{"formula": "perovskite-type SrTiO3 in which aluminum replaces 1 of the titanium atoms and fluorine replaces 1 of the oxygen atoms in 8 formula units", "case": "lowest arrangement found, stress-free, space group P1, pseudocubic axes a ≤ b ≤ c", "xc": "r2SCAN+rVV10", "remark": "not checked against measurements; its symmetry isn't settled; omits the quantum motion that keeps real SrTiO3 non-polar; includes local shifts around the defects", "average Ti polar off-centering along a [Å]": 0.002, "polar displacement parallel to b averaged over titanium sites [Å]": 0.001, "mean Ti polar displacement along the c axis [Å]": 0.071}
{"formula": "perovskite-phase SrTiO3 with Zr occupying 1 of the Ti sites in 4 formula units", "case": "(001) film at -2% biaxial strain, space group P4, pseudocubic axes a ≤ b", "xc": "DFT (PBEsol)", "remark": "not checked against measurements; for one orientation of the dopants; omits the quantum motion that keeps real SrTiO3 non-polar; includes local shifts around the defects", "average Ti polar off-centering along a [Å]": 0.000, "polar displacement parallel to b averaged over titanium sites [Å]": 0.000, "mean Ti polar displacement along the c axis [Å]": 0.109}
{"formula": "SrTiO3 (perovskite)", "case": "(110) film at +3% biaxial strain, space group Cc, pseudocubic axes a ≤ b", "xc": "DFT-LDA", "remark": "not checked against measurements; omits the quantum motion that keeps real SrTiO3 non-polar", "average Ti polar off-centering along a [Å]": 0.064, "polar displacement parallel to b averaged over titanium sites [Å]": 0.064, "mean Ti polar displacement along the c axis [Å]": 0.117}
{"formula": "perovskite CaTiO3", "case": "(111) film clamped to the lattice of SrRuO3, space group Pc, pseudocubic axes a ≤ b ≤ c", "xc": "DFT-LDA", "remark": "not checked against measurements", "average Ti polar off-centering along a [Å]": 0.027, "polar displacement parallel to b averaged over titanium sites [Å]": 0.027, "mean Ti polar displacement along the c axis [Å]": 0.067}
{"formula": "PbTiO3 (perovskite)", "case": "(001) film at -3% biaxial strain, space group P4mm, pseudocubic axes a ≤ b", "xc": "DFT-LDA", "remark": "not checked against measurements; functionals give different forms of the perovskite cell", "average Ti polar off-centering along a [Å]": 0.000, "polar displacement parallel to b averaged over titanium sites [Å]": 0.000, "mean Ti polar displacement along the c axis [Å]": 0.355}
{"formula": "coherent rutile TiO2/ZrO2 multilayer with periodic (110) stacking", "case": "1 and 3 cation planes in turn, stress-free, space group Pm, the ideal rutile cell's axes a ≤ b", "xc": "r2SCAN+rVV10", "remark": "not checked against measurements; undoped rutile TiO2 comes out much too soft", "average Ti polar off-centering along a [Å]": 0.126, "polar displacement parallel to b averaged over titanium sites [Å]": 0.126, "mean Ti polar displacement along the c axis [Å]": 0.030}
{"formula": "SrTiO3 perovskite with 1 Zn on Ti sites and 1 oxygen vacancy per 8 f.u.", "case": "lowest arrangement found, stress-free, space group P1, pseudocubic axes a ≤ b ≤ c", "xc": "DFT (PBEsol)", "remark": "not checked against measurements; omits the quantum motion that keeps real SrTiO3 non-polar; includes local shifts around the defects", "average Ti polar off-centering along a [Å]": 0.022, "polar displacement parallel to b averaged over titanium sites [Å]": 0.030, "mean Ti polar displacement along the c axis [Å]": 0.007}
{"formula": "(La, Ta) co-doped rutile TiO2 with 1 La and 1 Ta on Ti sites in 16 formula units", "case": "lowest arrangement found, stress-free, space group P1, the ideal rutile cell's axes a ≤ b", "xc": "DFT-LDA", "remark": "not checked against measurements; the rutile cell is partly reconstructed; the rutile cell can't hold a distortion that may lower it; undoped rutile TiO2 comes out much too soft; includes local shifts around the defects", "average Ti polar off-centering along a [Å]": 0.077, "polar displacement parallel to b averaged over titanium sites [Å]": 0.042, "mean Ti polar displacement along the c axis [Å]": 0.011}
{"formula": "perovskite-phase SrTiO3 with Ge occupying 1 of the Ti sites in 8 formula units", "case": "stress-free, space group R3, pseudocubic axes a ≤ b ≤ c", "xc": "DFT (PBEsol)", "remark": "not checked against measurements; functionals disagree on whether it's polar; its symmetry isn't settled; omits the quantum motion that keeps real SrTiO3 non-polar; includes local shifts around the defects", "average Ti polar off-centering along a [Å]": 0.011, "polar displacement parallel to b averaged over titanium sites [Å]": 0.011, "mean Ti polar displacement along the c axis [Å]": 0.011}
{"formula": "RP Ba3Ti2O7", "case": "(001) film at 0% biaxial strain, space group Fmm2, the ideal Ruddlesden-Popper cell's axes a ≤ b", "xc": "DFT (PBEsol)", "remark": "not checked against measurements; functionals disagree on how polar it is", "average Ti polar off-centering along a [Å]": 0.082, "polar displacement parallel to b averaged over titanium sites [Å]": 0.082, "mean Ti polar displacement along the c axis [Å]": 0.000}
{"formula": "rutile TiO2 with 2 Al for Ti and 2 interstitial Li in 8 formula units", "case": "lowest arrangement found, stress-free, space group C2, the ideal rutile cell's axes a ≤ b", "xc": "DFT-LDA", "remark": "not checked against measurements; undoped rutile TiO2 comes out much too soft; includes local shifts around the defects", "average Ti polar off-centering along a [Å]": 0.000, "polar displacement parallel to b averaged over titanium sites [Å]": 0.000, "mean Ti polar displacement along the c axis [Å]": 0.027, "ionic polarisation using formal charges [μC/cm2]": 2.3}
{"formula": "rutile phase of TiO2", "case": "(110) film strained 50% of the way to the lattice of RuO2, space group Cmm2, the ideal rutile cell's axes a ≤ b", "xc": "DFT-LDA", "remark": "not checked against measurements; functionals disagree on how polar it is; undoped rutile TiO2 comes out much too soft", "average Ti polar off-centering along a [Å]": 0.000, "polar displacement parallel to b averaged over titanium sites [Å]": 0.000, "mean Ti polar displacement along the c axis [Å]": 0.033}
{"formula": "rutile-type TiO2 with 1 Ge substituted for Ti per 8 formula units", "case": "(101) film clamped to the lattice of SnO2, space group P1, the ideal rutile cell's axes", "xc": "DFT (PBEsol)", "remark": "not checked against measurements; undoped rutile TiO2 comes out much too soft; includes local shifts around the defects", "average Ti polar off-centering along a [Å]": 0.076, "polar displacement parallel to b averaged over titanium sites [Å]": 0.078, "mean Ti polar displacement along the c axis [Å]": 0.042}
{"formula": "perovskite CaTiO3 with 2 Nb for Ti and 1 Ca vacancy in 8 formula units", "case": "lowest arrangement found, stress-free, space group P1, pseudocubic axes a ≤ b ≤ c", "xc": "r2SCAN+rVV10", "remark": "not checked against measurements; includes local shifts around the defects", "average Ti polar off-centering along a [Å]": 0.014, "polar displacement parallel to b averaged over titanium sites [Å]": 0.053, "mean Ti polar displacement along the c axis [Å]": 0.091}
{"formula": "perovskite-phase SrTiO3 with C occupying 1 of the Ti sites in 8 formula units", "case": "stress-free, space group P1, pseudocubic axes a ≤ b ≤ c", "xc": "r2SCAN+rVV10", "remark": "not checked against measurements; omits the quantum motion that keeps real SrTiO3 non-polar; includes local shifts around the defects", "average Ti polar off-centering along a [Å]": 0.068, "polar displacement parallel to b averaged over titanium sites [Å]": 0.065, "mean Ti polar displacement along the c axis [Å]": 0.080}
{"formula": "perovskite-phase CaTiO3 with Sn occupying 6 of the Ti sites in 8 formula units", "case": "one quasi-random cell, stress-free, space group P21, pseudocubic axes a ≤ b ≤ c", "xc": "r2SCAN+rVV10", "remark": "not checked against measurements; includes local shifts around the defects", "average Ti polar off-centering along a [Å]": 0.096, "polar displacement parallel to b averaged over titanium sites [Å]": 0.000, "mean Ti polar displacement along the c axis [Å]": 0.000, "ionic polarisation using formal charges [μC/cm2]": 4.6}
{"formula": "In-doped anatase TiO2 with 2 In substituting for Ti and 1 oxygen vacancy per 8 formula units", "case": "lowest arrangement found, stress-free, space group P1, the ideal anatase cell's axes a ≤ b", "xc": "r2SCAN+rVV10", "remark": "not checked against measurements; the anatase cell is probably only metastable; the anatase cell is partly reconstructed; an anion lies between two sites, so this means little; includes local shifts around the defects", "average Ti polar off-centering along a [Å]": 0.064, "polar displacement parallel to b averaged over titanium sites [Å]": 0.001, "mean Ti polar displacement along the c axis [Å]": 0.086, "ionic polarisation using formal charges [μC/cm2]": 13.4}
{"formula": "rutile TiO2 with 1 In for Ti and 1 Cl for O in 8 formula units", "case": "lowest arrangement found, stress-free, space group Cm, the ideal rutile cell's axes a ≤ b", "xc": "DFT (PBEsol)", "remark": "not checked against measurements; undoped rutile TiO2 comes out much too soft; includes local shifts around the defects", "average Ti polar off-centering along a [Å]": 0.102, "polar displacement parallel to b averaged over titanium sites [Å]": 0.077, "mean Ti polar displacement along the c axis [Å]": 0.000}
{"formula": "perovskite-type SrTiO3 in which lanthanum replaces 6 of the strontium atoms and aluminum replaces 6 of the titanium atoms in 8 formula units", "case": "one quasi-random cell, stress-free, space group Ama2, pseudocubic axes a ≤ b ≤ c", "xc": "DFT (PBEsol)", "remark": "not checked against measurements; omits the quantum motion that keeps real SrTiO3 non-polar; includes local shifts around the defects", "average Ti polar off-centering along a [Å]": 0.000, "polar displacement parallel to b averaged over titanium sites [Å]": 0.028, "mean Ti polar displacement along the c axis [Å]": 0.028, "ionic polarisation using formal charges [μC/cm2]": 0.3}
{"formula": "rutile TiO2 with 1 Al for Ti and 1 Ta for Ti in 8 formula units", "case": "lowest arrangement found, (110) film clamped to the lattice of SnO2, space group P1, the ideal rutile cell's axes a ≤ b", "xc": "DFT (PBEsol)", "remark": "not checked against measurements; functionals give different space groups; for one orientation of the dopants; undoped rutile TiO2 comes out much too soft; includes local shifts around the defects", "average Ti polar off-centering along a [Å]": 0.068, "polar displacement parallel to b averaged over titanium sites [Å]": 0.077, "mean Ti polar displacement along the c axis [Å]": 0.277}
{"formula": "perovskite-phase SrTiO3 with Ba occupying 4 of the Sr sites in 8 formula units", "case": "one quasi-random cell, (001) film at +3% biaxial strain, space group Ama2, pseudocubic axes a ≤ b", "xc": "DFT (PBEsol)", "remark": "not checked against measurements; for one orientation of the dopants; omits the quantum motion that keeps real SrTiO3 non-polar; includes local shifts around the defects", "average Ti polar off-centering along a [Å]": 0.165, "polar displacement parallel to b averaged over titanium sites [Å]": 0.165, "mean Ti polar displacement along the c axis [Å]": 0.000}
{"formula": "SrTiO3/BaTiO3 superlattice (perovskite structure, (111) orientation)", "case": "3 and 1 cation planes in turn, stress-free, space group Cm, pseudocubic axes a ≤ b ≤ c", "xc": "DFT (PBEsol)", "remark": "not checked against measurements; its symmetry isn't settled; omits the quantum motion that keeps real SrTiO3 non-polar", "average Ti polar off-centering along a [Å]": 0.058, "polar displacement parallel to b averaged over titanium sites [Å]": 0.064, "mean Ti polar displacement along the c axis [Å]": 0.070}
{"formula": "perovskite-type CaTiO3 in which lanthanum replaces 6 of the calcium atoms and aluminum replaces 6 of the titanium atoms in 8 formula units", "case": "one quasi-random cell, stress-free, space group Amm2, pseudocubic axes a ≤ b ≤ c", "xc": "DFT-LDA", "remark": "not checked against measurements; includes local shifts around the defects", "average Ti polar off-centering along a [Å]": 0.000, "polar displacement parallel to b averaged over titanium sites [Å]": 0.057, "mean Ti polar displacement along the c axis [Å]": 0.057, "ionic polarisation using formal charges [μC/cm2]": 0.4}
{"formula": "perovskite-type SrTiO3 in which lanthanum replaces 1 of the strontium atoms and aluminum replaces 1 of the titanium atoms in 4 formula units", "case": "lowest arrangement found, (001) film clamped to the lattice of LaNiO3, space group P2, pseudocubic axes a ≤ b", "xc": "DFT-LDA", "remark": "not checked against measurements; for one orientation of the dopants; omits the quantum motion that keeps real SrTiO3 non-polar; includes local shifts around the defects", "average Ti polar off-centering along a [Å]": 0.000, "polar displacement parallel to b averaged over titanium sites [Å]": 0.000, "mean Ti polar displacement along the c axis [Å]": 0.006, "ionic polarisation using formal charges [μC/cm2]": 0.4}
{"formula": "perovskite-phase SrTiO3 with Ba occupying 1 of the Sr sites in 4 formula units", "case": "(001) film at -2% biaxial strain, space group Cmm2, pseudocubic axes a ≤ b", "xc": "DFT (PBEsol)", "remark": "not checked against measurements; for one orientation of the dopants; omits the quantum motion that keeps real SrTiO3 non-polar; includes local shifts around the defects", "average Ti polar off-centering along a [Å]": 0.000, "polar displacement parallel to b averaged over titanium sites [Å]": 0.000, "mean Ti polar displacement along the c axis [Å]": 0.152}
{"formula": "(Mg, F) co-doped anatase TiO2 (1 Mg_Ti + 2 F_O in 16 f.u.)", "case": "lowest arrangement found, stress-free, space group C2, the ideal anatase cell's axes a ≤ b", "xc": "DFT-LDA", "remark": "not checked against measurements; includes local shifts around the defects", "average Ti polar off-centering along a [Å]": 0.007, "polar displacement parallel to b averaged over titanium sites [Å]": 0.007, "mean Ti polar displacement along the c axis [Å]": 0.000, "ionic polarisation using formal charges [μC/cm2]": 2.2}
{"formula": "rutile-type TiO2 with 2 Zr substituted for Ti per 8 formula units", "case": "one quasi-random cell, stress-free, space group P1, the ideal rutile cell's axes a ≤ b", "xc": "DFT-LDA", "remark": "not checked against measurements; undoped rutile TiO2 comes out much too soft; includes local shifts around the defects", "average Ti polar off-centering along a [Å]": 0.021, "polar displacement parallel to b averaged over titanium sites [Å]": 0.044, "mean Ti polar displacement along the c axis [Å]": 0.006}
{"formula": "a (001) superlattice of rutile TiO2 and ZrO2", "case": "3 and 3 cation planes in turn, stress-free, space group Amm2, the ideal rutile cell's axes a ≤ b", "xc": "DFT-LDA", "remark": "not checked against measurements; undoped rutile TiO2 comes out much too soft", "average Ti polar off-centering along a [Å]": 0.064, "polar displacement parallel to b averaged over titanium sites [Å]": 0.064, "mean Ti polar displacement along the c axis [Å]": 0.000}
{"formula": "B-doped rutile TiO2 with 1 B replacing Ti and 1 interstitial H per 8 formula units", "case": "lowest arrangement found, stress-free, space group P1, the ideal rutile cell's axes a ≤ b", "xc": "DFT (PBEsol)", "remark": "not checked against measurements; undoped rutile TiO2 comes out much too soft; includes local shifts around the defects", "average Ti polar off-centering along a [Å]": 0.001, "polar displacement parallel to b averaged over titanium sites [Å]": 0.030, "mean Ti polar displacement along the c axis [Å]": 0.078}
{"formula": "(Al, Sb) co-doped rutile TiO2 with 1 Al and 1 Sb on Ti sites in 8 formula units", "case": "lowest arrangement found, stress-free, space group Cm, the ideal rutile cell's axes a ≤ b", "xc": "DFT (PBEsol)", "remark": "not checked against measurements; functionals disagree on whether it's polar; undoped rutile TiO2 comes out much too soft; includes local shifts around the defects", "average Ti polar off-centering along a [Å]": 0.008, "polar displacement parallel to b averaged over titanium sites [Å]": 0.008, "mean Ti polar displacement along the c axis [Å]": 0.047}
{"formula": "anatase TiO2 with 1 Mg for Ti and 2 interstitial H in 8 formula units", "case": "lowest arrangement found, stress-free, space group P1, the ideal anatase cell's axes a ≤ b", "xc": "DFT-LDA", "remark": "not checked against measurements; includes local shifts around the defects", "average Ti polar off-centering along a [Å]": 0.005, "polar displacement parallel to b averaged over titanium sites [Å]": 0.027, "mean Ti polar displacement along the c axis [Å]": 0.001, "ionic polarisation using formal charges [μC/cm2]": 3.5}
{"formula": "B-doped anatase TiO2 with 2 B substituting for Ti and 1 oxygen vacancy per 8 formula units", "case": "lowest arrangement found, stress-free, space group P1, the ideal anatase cell's axes a ≤ b", "xc": "DFT (PBEsol)", "remark": "not checked against measurements; the anatase cell is probably only metastable; includes local shifts around the defects", "average Ti polar off-centering along a [Å]": 0.070, "polar displacement parallel to b averaged over titanium sites [Å]": 0.037, "mean Ti polar displacement along the c axis [Å]": 0.111}